At the r2SCAN+rVV10//rev-vdW-DF2 level, MoOCl4* dissociation to MoCl4* + O* on B/Mo(321) with 16.2 B atoms/nm² (1.11 nm² cell) (remark: the same calculation in rev-vdW-DF2 missed its lab check on clean surfaces' barriers; it may split as it lands; the search may have missed a lower arrangement of the layer; the barrier may be far too high, as the top wasn't joined to the reactant; no saddle, as the path falls straight to the products) shows an energy of the proposed path's top above the adsorbed reactant of 0.48 eV.